DFT results

trinickel tetraselenide (space group R-3m)
functional: rev-vdW-DF2
electronic density of states near the Fermi level (within about 0.2 eV): 0.437 states/eV per atom

intermetallic WIrCoCu (space group F-43m)
functional: r2SCAN
remark: doubtful
electronic density of states near the Fermi level (within about 0.2 eV): 0.559 states/eV per atom
largest atomic spin magnetic moment: 1.404 μB

vanadium palladium telluride (VPdTe4) (space group Cm)
functional: r²SCAN+rVV10
electronic density of states near the Fermi level (within about 0.2 eV): 0.410 states/eV per atom
DOS spin polarization near E_F: 7.91 %
largest atomic spin magnetic moment: 1.465 μB

Mo4Ru3Al (space group Pmmm)
functional: r2SCAN
electronic density of states near the Fermi level (within about 0.2 eV): 1.103 states/eV per atom

PtPdGeSi (space group Pm), [001] axis strained uniaxially by -1%
functional: AM05
electronic density of states near the Fermi level (within about 0.2 eV): 0.253 states/eV per atom

barium cobalt potassium nitride (Ba2CoKN) (space group P4/mmm)
functional: LDA
electronic density of states near the Fermi level (within about 0.2 eV): 0.692 states/eV per atom

CsCl-type CoFe, [001] axis strained uniaxially by +1.6%
functional: mTASK
electronic density of states near the Fermi level (within about 0.2 eV): 0.172 states/eV per atom
average Fermi velocity: 10.96 10⁵ m/s
DOS spin polarization near E_F: 27.84 %
largest atomic spin magnetic moment: 3.107 μB
measured: unstrained Fe0.5Co0.5 (B2, Pm-3m): ordered moment 3 μB (for Fe, ordered alloy, approximate value, polarised neutron diffraction)

Cd2Cu2PAs (space group P-6m2), at the lattice parameters of Ca2Cu2PAs
functional: rSCAN
electronic density of states near the Fermi level (within about 0.2 eV): 0.295 states/eV per atom

intermetallic Co2CuAl4 (space group C2/m)
functional: HSE12s
electronic density of states near the Fermi level (within about 0.2 eV): 0.257 states/eV per atom
DOS spin polarization near E_F: -17.34 %
largest atomic spin magnetic moment: 1.796 μB

calcium copper antimonide (CaCuSb2) (space group P4/nmm)
functional: LAK
electronic density of states near the Fermi level (within about 0.2 eV): 0.421 states/eV per atom

intermetallic Y3CoZn2Al3 (space group P-62m)
functional: r2SCAN
electronic density of states near the Fermi level (within about 0.2 eV): 0.858 states/eV per atom

BaLaPd2P2 (space group P-3m1), -3.6% biaxial strain in the (0001) plane
functional: r2SCAN
electronic density of states near the Fermi level (within about 0.2 eV): 0.271 states/eV per atom
strain energy per atom: 42.46 meV atom⁻¹
avg. in-plane stress (+ = tension): -8.589 GPa

carbon diselenide (space group P-3m1)
functional: optB88-vdW
electronic density of states near the Fermi level (within about 0.2 eV): 0.657 states/eV per atom
average Fermi velocity: 5.458 10⁵ m/s
E − E(Pbcn): 668.4 meV atom⁻¹

intermetallic NbWMo (space group C2/m), 8 GPa
functional: PBEsol
remark: doubtful: the average over energy may be far from the value at the Fermi level itself, and can even change the other way
electronic density of states near the Fermi level (within about 0.2 eV): 0.473 states/eV per atom

intermetallic La2Rh3Cd (space group R-3m)
functional: r2SCAN
electronic density of states near the Fermi level (within about 0.2 eV): 0.543 states/eV per atom
shear modulus (VRH average): 32.33 GPa
Young's modulus E in the Hill approximation: 88.20 GPa
C11: 151.2 GPa
C12: 54.76 GPa
C13: 100.9 GPa

Hf4C3S (space group Cmmm)
functional: r2SCAN
electronic density of states near the Fermi level (within about 0.2 eV): 0.218 states/eV per atom
shear modulus (VRH average): 158.3 GPa
Young's modulus E in the Hill approximation: 383.2 GPa
polycrystalline Poisson's ratio ν (Hill average): 0.210
longitudinal wave speed c_L in a polycrystal: 6.009 km s⁻¹
polycrystalline transverse sound velocity: 3.639 km s⁻¹

ordered Sn2.5Si0.5C2 (space group Cm)
functional: HSE06
electronic density of states near the Fermi level (within about 0.2 eV): 0.106 states/eV per atom

intermetallic NbCu2Al (space group P4/mmm)
functional: LDA (VWN)+SOC
remark: doubtful
electronic density of states near the Fermi level (within about 0.2 eV): 0.548 states/eV per atom
average Fermi velocity: 5.337 10⁵ m/s

strontium ruthenium iron oxide (Sr2RuFeO6) (space group C2/m), [100] axis strained uniaxially by -0.5%
functional: PBEsol
electronic density of states near the Fermi level (within about 0.2 eV): 0.482 states/eV per atom
DOS spin polarization near E_F: 26.45 %
largest atomic spin magnetic moment: 2.745 μB

intermetallic Ca2Au2GaSn3 (space group Cm), 0.5 GPa
functional: HSE06
electronic density of states near the Fermi level (within about 0.2 eV): 0.284 states/eV per atom

intermetallic Fe2Pd3Ni3 (space group Pmmm)
functional: r2SCAN
electronic density of states near the Fermi level (within about 0.2 eV): 0.606 states/eV per atom
DOS spin polarization near E_F: -55.25 %
shear modulus (VRH average): 82.36 GPa
Young's modulus E in the Hill approximation: 216.4 GPa
largest atomic spin magnetic moment: 3.421 μB
polycrystalline Poisson's ratio ν (Hill average): 0.314

V3B4 (space group Immm), -1.5% uniaxial strain along [001]
functional: EV93
electronic density of states near the Fermi level (within about 0.2 eV): 0.406 states/eV per atom

intermetallic Mo3Co3Pt2 (space group Pmm2)
functional: LDA
electronic density of states near the Fermi level (within about 0.2 eV): 1.167 states/eV per atom
DOS spin polarization near E_F: -29.79 %
largest atomic spin magnetic moment: 1.510 μB

palladium indium tin antimonide (Pd4InSn2Sb) (space group I4/mmm), at the lattice parameters of Au4InSn2Sb
functional: vdW-DF2
remark: doubtful
electronic density of states near the Fermi level (within about 0.2 eV): 0.622 states/eV per atom